First-principles data

La2Pt4SbAs3 (P-4m2, #115) by r2SCAN => calculated VBM–CBM gap 0.00 eV
CsBaVS4 (P2_1/m, #11) by HSE06 => calculated VBM–CBM gap 2.48 eV
GaMoO4 (I4_1md, #109) by HSE06 => calculated VBM–CBM gap 2.33 eV
cubic perovskite CsYbF3 by HSE06 => calculated VBM–CBM gap 1.84 eV
Sr2PdRhO6 (C2/m, #12) by r2SCAN => calculated VBM–CBM gap 0.31 eV
Mg2NiRh2PdZn2 (P-4m2, #115) by r2SCAN => calculated VBM–CBM gap 0.00 eV
ZrFeRuSn (F-43m, #216) by r2SCAN => calculated VBM–CBM gap 0.00 eV
Cs3YPu2Se6 (C2/m) by r²SCAN+rVV10 => calculated VBM–CBM gap 0.89 eV
Cs(O2)4 (C2/m, #12) by HSE06 => calculated VBM–CBM gap 0.08 eV
GeVMoO6 (Pc, #7) by HSE06 => calculated VBM–CBM gap 1.13 eV
MgPd3Sn (C2/c, #15) by r2SCAN => calculated VBM–CBM gap 0.00 eV
C12H14CuN4O4 (Fdd2, #43) by HSE06 => calculated VBM–CBM gap 4.27 eV
Y12Ru6Sn (Im-3) by r2SCAN => calculated VBM–CBM gap 0.00 eV
La2Bi7O14 (P1, #1) by HSE06 => calculated VBM–CBM gap 1.13 eV
C14H19NO4S (P2_1, #4) by HSE06 => calculated VBM–CBM gap 4.88 eV
PbSn2Br6 (R-3m) by HSE06 => calculated VBM–CBM gap 2.70 eV
ZrCoIrSn (F-43m, #216) by r2SCAN => calculated VBM–CBM gap 0.00 eV
defect pyrochlore CsFe2F6 (Pnma, #62) by HSE06 => calculated VBM–CBM gap 1.43 eV
Y2NiIrIn4 (Amm2) by r2SCAN => calculated VBM–CBM gap 0.00 eV
K2PbCrCl6 (P-1, #2) by HSE06 => calculated VBM–CBM gap 2.78 eV
Ca3In2Si4 (C2/m, #12) by HSE06 => calculated VBM–CBM gap 0.00 eV
C13H10O4S2 (P2_1/m, #11) by r²SCAN+rVV10 => calculated VBM–CBM gap 2.42 eV
GdDyZn2As2O2 (P4mm) by r2SCAN (remark: 4f levels left out) => calculated VBM–CBM gap 1.49 eV
C14H18O3 (P2_1, #4) by r²SCAN+rVV10 => calculated VBM–CBM gap 3.39 eV